| formula | system | functional | remark | net number of Rh atoms deposited per unit area per cycle at 400 °C [atoms/nm²] |
|---|---|---|---|---|
| thermal ALD of Rh on Rh(111) from Rh(acac)(cod), then O2, then H2 | doses: 10 Pa for 2 s then 100 Pa for 10 s then 100 Pa for 10 s, with 5 s purges, acac: acetylacetonate, cod: 1,5-cyclooctadiene | a mean-field microkinetic model on RPBE//rev-vdW-DF2 (worse than guessing on published processes) | this model missed its lab check; the model has no sink for the precursor's carbon, so any that stays limits growth; etching; that may be false, as this functional puts deposition too far uphill; the outcome rests on a by-product's vapour pressure, which is very unsure; etching may be this functional's error | -1.5 |